{"compound": "MgCdCu3Si", "space_group": "P63mc", "method": "r2SCAN", "remark": "doubtful", "average DOS within approximately ±0.4 eV of the Fermi level [states/eV per atom]": 0.215}
{"compound": "La2Ir4Ge3Si", "space_group": "C222", "system": "Ga substituting for Ge (4-fold site), 1 in 9", "method": "SG4", "average DOS within approximately ±0.4 eV of the Fermi level [states/eV per atom]": 0.545}